Simulation summary

BaNH [I4mm]; r²SCAN; volume 17 Å³ per atom
ordered Na0.5Li0.5Cl [#123]; r²SCAN+rVV10; net moment 0.0 μB per atom
Cs2SiOTe2 [P21/m]; r²SCAN; energy of formation -1.5 eV per atom
Nd2Si2O7 [#14]; r²SCAN; energy of formation -3.4 eV per atom
MgAl2Si2 [#122]; r²SCAN; calculated band gap 0.1 eV
InGeS [#166]; G₀W₀@r²SCAN (with r²SCAN's spin-orbit coupling added); calculated least direct gap by G0W0 with spin-orbit coupling 1.09 eV; calculated excess of the least direct gap over the band gap by G0W0 with spin-orbit coupling 0.00 eV
La2Ir3Al [#166]; r²SCAN; energy of formation -0.9 eV per atom
Ni2RhCdN [P4/mmm]; r²SCAN; energy of formation -0.1 eV per atom
CaAgGe [#189]; PET-OMAD, quasi-harmonic to first order (on a structure that the potential relaxed and DFT didn't); mean linear thermal expansion at 300 K by a learned potential 25.8 10⁻⁶/K; mean Grüneisen parameter at 300 K by a learned potential 2.45; thermal expansion along a at 300 K by a learned potential -19.8 10⁻⁶/K; thermal expansion along b at 300 K by a learned potential -19.8 10⁻⁶/K; thermal expansion along c at 300 K by a learned potential 117.0 10⁻⁶/K
CuS [#216]; r²SCAN; energy of formation -0.3 eV per atom [experimental value: CuS (covellite, P63/mmc): formation enthalpy = -53.1 kJ/mol (298.15 K)]
gamma-Si3N4 [Fd-3m]; r²SCAN; density 4.03 g/cm³; energy above competing phases 161 meV/atom; cohesive energy 5.86 eV/atom [experimental value: density = 3.93 g/cm³ (γ, powder, X-ray density, X-ray diffraction); Si3N4 (α, P31c): cohesive energy = 3993.2 kJ/mol]
Pb(SCN)2 [C2/c]; r²SCAN+rVV10; density 4.18 g/cm³; energy above competing phases 250 meV/atom; cohesive energy 4.85 eV/atom [experimental value: density = 3.82 g/cm³ (given as specific gravity)]